Computed values

tetragonal RhV (P4/mmm), (1 1 0) slab, 21.0 Å thick by r2SCAN+rVV10 => surface energy 3.11 J/m²
monoclinic Ga2Ni4La2Ca (C2/m), Mn(Ni) defect (4-fold site), 1/12 substitution by HSE06 hybrid DFT => substitution energy 0.89 eV
rhombohedral Cu2YMg2Ge2 (R-3m), (11-20) slab, 6.3 Å thick by r2SCAN meta-GGA (remark: doubtful: the cells may differ in a second way, such as a distortion that only some of them made, so their differences needn't come from the stated change) => mean distance to the nearest neighbour 2.597 Å, shortest distance between two atoms 2.413 Å
trigonal TiSc2B6 (P-31m) by r2SCAN+SOC => density of states within about 0.4 eV of the Fermi level 0.255 states/eV per atom
rhombohedral Bi2Se3 (R-3m) by DD-r2SCANH+SOC => calculated gap between filled and empty levels 0.118 eV
monoclinic Al7Ga2W2 (C2/m), (0 1 0) slab, 4.1 Å thick by HSE06 hybrid DFT (remark: doubtful: it includes the strain energy of another functional's geometry) => surface energy 1.56 J/m²
Sc3S4 (I4/mmm), neutral S vacancy (4-fold site), 35-atom cell by WC => density of states within about 0.4 eV of the Fermi level 0.411 states/eV per atom
trigonal Bi2SrO6 (P-31m), Mg(Bi) defect, 1/6 substitution by DD-PBE0 => calculated widest gap near the Fermi level 2.801 eV, calculated gap between filled and empty levels 2.801 eV, net spin moment of the cell 3 μB, largest spin moment on one atom 0.431 μB [measured: undoped Bi2SrO6 (P-31m): optical gap 1.93 eV (diffuse reflectance)]
tetragonal CuAg3 (P4/nmm), (0 0 1) slab, 15.3 Å thick by GGA-PBEsol => surface energy 1.12 J/m²
tetragonal Ni4Pt5Co4 (I4/m) by EAM (force field) => bulk modulus 202 GPa
Ag3Au3Cu (Imm2) by EAM (force field) => elastic Debye temperature 209.5 K
rhombohedral Ni3Pt2Co2 (R3m), Ag(Ni) defect (site 2 of 3), 16.7% Ag-doped by r2SCAN meta-GGA => density of states within about 0.4 eV of the Fermi level 0.973 states/eV per atom, spin polarisation near the Fermi level -68.46 %, net spin moment of the cell 12.76 μB, largest spin moment on one atom 2.098 μB
orthorhombic Hf2MgO5 (Cmc21), H(i)^{0} defect, simulation box of 32 atoms by HSE06 hybrid DFT => largest shift of a host atom 0.812 Å
Ba7Al13 (P-3m1), Sr substituting for Ba (site 2 of 4), 1 in 14 by SevenNet-l3i5 (machine-learned potential) => substitution energy -0.03 eV
tetragonal PtS (P42/m), Bi(Pt) defect (site 1 of 3), 12.5% Bi-doped by r2SCAN meta-GGA => lattice constant a 6.574 Å, lattice constant c 6.731 Å, mean distance from the doped site to its 4 nearest neighbours 2.690 Å, change in volume per atom 5.537 %
orthorhombic Mo3W4Ta (Pmmm), V(W)^{0} defect (next to 4 Mo and 4 Ta), 32-atom cell, μi = μi(pure element) by GGA-PBEsol => formation energy 3.39 eV